When the (100) surface of IrO2 in P42/mnm (6.7 Å film) is calculated with SevenNet-0 (machine-learned potential), the E_surf is 1.12 J/m².
When a (111) slab of bcc W (5.5 Å film) is calculated with DFT-PBE (remark: doubtful: it includes the strain energy of another functional's geometry), the E_surf is 3.69 J/m². In the lab, W (Im-3m) shows a mean surface energy of 2.9 J/m² (crystal-vapour).
We ran PET-OMAD-S (machine-learned potential) on a (010) slab of As₂Ga₃Sb in Imm2 (12.3 Å film) and found that its E_surf is 0.65 J/m².
When a (010) slab of AlAs₃Ga₂ in Imm2 (6.0 Å film) is calculated with DFT (r2SCAN), the E_surf is 0.76 J/m².
We ran optB88-vdW on a (100) slab of GeHfO₄ in Cmmm (13.1 Å film) (remark: doubtful: it includes the strain energy of another functional's geometry) and found that its E_surf is 1.08 J/m².
We ran DFT-PBE on a (010) slab of GeSiZr₂ in P2₁/m (7.7 Å film) and found that its E_surf is 1.64 J/m².
When a (001) slab of B₄Co₂Mo in Immm (12.4 Å film) is calculated with PET-OMat-S (machine-learned potential), the E_surf is 2.28 J/m².
When the (001) surface of NiAl2 in Immm (8.0 Å film) is calculated with MEAM (force field), the E_surf is 1.12 J/m².